{"formula": "MgTe5Zn4", "sg": "I-4m2", "case": "Sb-for-Te substitution (site 1 of 3), sublattice concentration 1/25", "xc": "hybrid DFT (HSE06)", "calculated width of the largest electronic gap close to EF [eV]": 2.120, "calculated gap between the highest occupied and lowest unoccupied levels [eV]": 0.000}
{"formula": "WMo2S5Te", "sg": "P3m1", "xc": "ωB97X", "calculated width of the largest electronic gap close to EF [eV]": 3.999, "calculated gap between the highest occupied and lowest unoccupied levels [eV]": 3.999}